Simulation summary

| compound | case | functional | remark | log₁₀ of the Arrhenius prefactor for the surface reaction starting from the adsorbed state, in s⁻¹, at 250 °C | log10 of the rate constant from the adsorbed state in s⁻¹ at 250 °C |
|---|---|---|---|---|---|
| methylated amorphous SiO2 with 2.8 × 10¹⁴ Si-CH3/cm² and 1.4 × 10¹⁴ OH/cm² (SiOCH model) | reaction O-H* + Ru(tmm)(CO)3 → O-Ru(CO)3(tmm·H)* (Ru(tmm)(CO)3 = tricarbonyl(trimethylenemethane)ruthenium) at a full inhibitor layer of butanoic acid (bound by nPrCOOH + OH* → C4H7O2* + H2O; 0.7 per nm²), A = 1.45 nm², P = 10 Pa | transition-state theory on r2SCAN+rVV10 | not checked against measurements; one patch of a glass that a learned potential made; the slab may have a lower form; with estimated vibrations | 13.1 | -11.7 |